{"formula": "Hg2STe", "sg": "P-4m2, #115", "case": "+3% biaxial strain in the (001) plane", "xc": "HSE06", "calculated E_gap [eV]": 0.00}
{"formula": "SrRu2S4O2", "sg": "C2", "case": "+2% biaxial strain in the (001) plane", "xc": "HSE06", "calculated E_gap [eV]": 0.00}